Simulation summary

the aqueous half-reaction [MoOF(OH)3(H2O)]⁻ + H⁺ + e⁻ ⇌ [MoF(OH)4(H2O)]⁻
functional: ωB97M-V/C-PCM//B3LYP-D4 with no outer waters
remark: the same calculation in ωB97M-V/SMD missed its lab check
standard electrode potential vs SHE: -0.50 V